Nb2O5 [C2, No. 5] by G0W0@r2SCAN -> calculated difference between the direct and fundamental G0W0 band gaps without excitonic effects 0.56 eV